First-principles data

DFT-PBEsol run on P interfacial diffusion along the coincidence boundary between Ir(111) and 3C-SiC(111) terminated by Si, commensurate 4:3 interface supercell, rotated 30°, SiC strained 1.9%/1.9% (remark: the same calculation in r2SCAN missed its lab check; an idealized interface) finished: energy of P in the substitutional position above its ground-state configuration there = 0.00 eV, energy of the P_Ir–v_Ir pair above the most favourable P configuration there = 1.14 eV, P interstitial(cy) energy relative to the P ground-state configuration there = 1.91 eV